DFT results

PBEsol + Kubo-Greenwood gives Si randomly substituted for Mo in Mo5Si3 (space group I4/mcm, tetragonal) (Mo-site fraction 10%, overall site fraction 6.2/100, no phonons, direction-averaged) (remark: not checked against measurements; may be somewhat high, as the method gives the perfect crystal a resistivity too) a residual (zero-temperature) resistivity of 134 micro-ohm cm and a residual resistivity per unit defect concentration of 21 μΩ cm per % of sites.